Calculated properties

We ran r²SCAN on orthorhombic WAl (Cmme, #67) and found that its density of states within about 0.2 eV of the Fermi level is 0.556 states/eV per atom and its mean Fermi velocity is 4.879 10⁵ m/s.